Computed values

crystal & system & theory & remark & switching barrier [meV per formula unit] \\
\hline
wurtzite Al0.75Sc0.25N with 8.33% B on the cation sublattice & (0001)-oriented film at +2% biaxial strain, single Al32Sc12B4N48 special quasirandom structure, lowest unconstrained polarization-switching path found for 48 formula units & r2SCAN & not checked against measurements & 55.4 \\